Computed values

Compound, Symmetry, lab value, Functional, Remark, Result
BaYGe4N7, P6_3mc, -, DFT (r2SCAN), -, "band gap pressure coefficient 47.0 meV/GPa; calculated change in band gap per unit volumetric strain -7.39 eV; calculated direct band gap deformation potential ∂E_g,dir/∂ln V -7.39 eV; bulk modulus 157 GPa"
Sr3AsP2, P-62m, -, r2SCAN+rVV10, -, "band gap pressure coefficient 12.5 meV/GPa; calculated change in band gap per unit volumetric strain -0.59 eV; calculated direct band gap deformation potential ∂E_g,dir/∂ln V -1.10 eV; bulk modulus 47.5 GPa"
ottemannite tin sesquisulfide, Pnma, -, r2SCAN+rVV10, -, "band gap pressure coefficient -146 meV/GPa; calculated change in band gap per unit volumetric strain 3.95 eV; calculated direct band gap deformation potential ∂E_g,dir/∂ln V 4.00 eV; bulk modulus 27.0 GPa"
Na2Mn(SO4)2, C2/c, -, r2SCAN+U, -, "band gap pressure coefficient 60.0 meV/GPa; calculated change in band gap per unit volumetric strain -2.64 eV; calculated direct band gap deformation potential ∂E_g,dir/∂ln V -2.58 eV; volume dependence of the magnetic moment, ∂ln m/∂ln V 0.01; bulk modulus 44.0 GPa"
AgScP2O7, C2, -, DFT (r2SCAN), -, "band gap pressure coefficient 12.6 meV/GPa; calculated change in band gap per unit volumetric strain -1.65 eV; calculated direct band gap deformation potential ∂E_g,dir/∂ln V -2.16 eV; bulk modulus 131 GPa"
BaSnS3, Pnma, -, r2SCAN+rVV10, -, "band gap pressure coefficient -7.9 meV/GPa; calculated change in band gap per unit volumetric strain 0.44 eV; calculated direct band gap deformation potential ∂E_g,dir/∂ln V 0.07 eV; bulk modulus 55.6 GPa"
BiTaF8, P2_1/m, -, r2SCAN+rVV10, -, "band gap pressure coefficient -71.5 meV/GPa; calculated change in band gap per unit volumetric strain 2.22 eV; calculated direct band gap deformation potential ∂E_g,dir/∂ln V 1.91 eV; bulk modulus 31.1 GPa"
ScInTeO6, P-31c, -, DFT (r2SCAN), -, "band gap pressure coefficient 51.5 meV/GPa; calculated change in band gap per unit volumetric strain -8.10 eV; calculated direct band gap deformation potential ∂E_g,dir/∂ln V -8.27 eV; bulk modulus 157 GPa"
Ag2BiScSe4, P2/m, -, DFT (r2SCAN), -, band gap pressure coefficient -53.9 meV/GPa; calculated change in band gap per unit volumetric strain 3.39 eV; bulk modulus 62.8 GPa
AgPdO2, C2/m, -, DFT (r2SCAN), -, "band gap pressure coefficient -46.4 meV/GPa; calculated change in band gap per unit volumetric strain 2.19 eV; calculated direct band gap deformation potential ∂E_g,dir/∂ln V -1.00 eV; bulk modulus 47.2 GPa"
Mn2NbV3O12, P1, -, r2SCAN+U, -, "band gap pressure coefficient -61.5 meV/GPa; calculated change in band gap per unit volumetric strain 5.19 eV; volume dependence of the magnetic moment, ∂ln m/∂ln V -0.09; bulk modulus 84.3 GPa"
GaTiF6, P-1, -, r2SCAN+U, -, "band gap pressure coefficient -63.3 meV/GPa; calculated change in band gap per unit volumetric strain 1.44 eV; volume dependence of the magnetic moment, ∂ln m/∂ln V 0.09; bulk modulus 22.7 GPa"
Sr6Cu(CN2)2N3, P21/c, -, DFT (r2SCAN), -, "band gap pressure coefficient -6.9 meV/GPa; calculated change in band gap per unit volumetric strain 0.43 eV; calculated direct band gap deformation potential ∂E_g,dir/∂ln V 0.43 eV; bulk modulus 62.7 GPa"
BaCu2Te2Se6, P-1, -, r2SCAN+rVV10, -, "band gap pressure coefficient -103 meV/GPa; calculated change in band gap per unit volumetric strain 2.25 eV; calculated direct band gap deformation potential ∂E_g,dir/∂ln V 1.47 eV; bulk modulus 21.7 GPa"
CoCrSbO6, P4_2nm, -, r2SCAN+U, -, "band gap pressure coefficient 2.5 meV/GPa; calculated change in band gap per unit volumetric strain -0.54 eV; calculated direct band gap deformation potential ∂E_g,dir/∂ln V -0.66 eV; volume dependence of the magnetic moment, ∂ln m/∂ln V 1.95; bulk modulus 219 GPa"
LiNdTiO4, P4/nmm, -, DFT (r2SCAN), 4f levels left out, "band gap pressure coefficient 23.8 meV/GPa; calculated change in band gap per unit volumetric strain -3.10 eV; calculated direct band gap deformation potential ∂E_g,dir/∂ln V -3.03 eV; bulk modulus 130 GPa"
C6H7BrO4, P-1, -, r2SCAN+rVV10, -, "band gap pressure coefficient -11.9 meV/GPa; calculated change in band gap per unit volumetric strain 0.13 eV; calculated direct band gap deformation potential ∂E_g,dir/∂ln V -0.09 eV; bulk modulus 11.1 GPa"
Sr2MnAs2, Ibam, -, r2SCAN+rVV10, -, "band gap pressure coefficient -33.4 meV/GPa; calculated change in band gap per unit volumetric strain 1.66 eV; calculated direct band gap deformation potential ∂E_g,dir/∂ln V 1.44 eV; volume dependence of the magnetic moment, ∂ln m/∂ln V 0.24; bulk modulus 49.8 GPa"
K2NaGaAs2, Ibam, -, r2SCAN+rVV10, -, "band gap pressure coefficient 162 meV/GPa; calculated change in band gap per unit volumetric strain -4.14 eV; calculated direct band gap deformation potential ∂E_g,dir/∂ln V -4.14 eV; bulk modulus 25.6 GPa"
Na2Ba6Si4O15, P2_1/c, -, DFT (r2SCAN), -, "band gap pressure coefficient 40.6 meV/GPa; calculated change in band gap per unit volumetric strain -3.33 eV; calculated direct band gap deformation potential ∂E_g,dir/∂ln V -3.43 eV; bulk modulus 82.1 GPa"
BaS2, I4/mcm, -, r2SCAN+rVV10, -, "band gap pressure coefficient -27.8 meV/GPa; calculated change in band gap per unit volumetric strain 1.36 eV; calculated direct band gap deformation potential ∂E_g,dir/∂ln V 0.90 eV; bulk modulus 48.8 GPa"
SrMoO4, C2/m, SrMoO4 (I41/a): bulk modulus = 73 GPa, DFT (r2SCAN), -, "band gap pressure coefficient -5.9 meV/GPa; calculated change in band gap per unit volumetric strain 0.27 eV; calculated direct band gap deformation potential ∂E_g,dir/∂ln V 0.21 eV; bulk modulus 45.8 GPa"
SrVF6, P-1, -, r2SCAN+U, -, "band gap pressure coefficient -11.9 meV/GPa; calculated change in band gap per unit volumetric strain 0.59 eV; calculated direct band gap deformation potential ∂E_g,dir/∂ln V 0.54 eV; volume dependence of the magnetic moment, ∂ln m/∂ln V 0.03; bulk modulus 49.5 GPa"
SnGe4Te4Se, R3m, -, r2SCAN+rVV10, -, "band gap pressure coefficient -38.1 meV/GPa; calculated change in band gap per unit volumetric strain 1.30 eV; calculated direct band gap deformation potential ∂E_g,dir/∂ln V 3.26 eV; bulk modulus 34.1 GPa"